GGA-PBEsol gives As(Sn) in RuSn2 in I4/mcm (1 in 16) a substitution energy E_sub of 0.1 eV.
HISS predicts that Nb2WCrC2(110) in P4mm (11.1 Å film) (remark: doubtful: it includes the strain energy of another functional's geometry) has a γ_surf of 2.5 J/m2.
LDA predicts that SrAg2Bi2(100) in P4/nmm (4.7 Å film) has a work function of 3.6 eV.
MS-PBEl gives Ti3Nb in Amm2 (remark: doubtful: it includes the strain energy of another functional's geometry) a formation energy per atom of 0.1 eV per atom.
HSE predicts that Ag2HgSiOSe3 in Cm has a theoretical density of 5.967 g/cm^3, an average nearest-neighbour interatomic distance of 2.172 Å, a lattice parameter a of 8.832 Å, a b of 7.976 Å, a c of 6.926 Å and a cell angle beta (conventional cell) of 127.3 °.
r²SCAN predicts that neutral V(Co) in CaCo2As2 in I4/mmm (25-atom cell, from the pure elements) has a formation energy of 0.2 eV.
optB88-vdW predicts that neutral V(B) (site 3 of 5) in Ga2B5N6As in Cm (42-atom cell) has a computed maximum bandgap in the neighbourhood of the Fermi energy of 0.242 eV and a computed electronic gap between occupied and empty levels of 0.000 eV.
HSE predicts that Mg3CdHg4Se8 in C2 has a computed electronic band gap of 2.0 eV.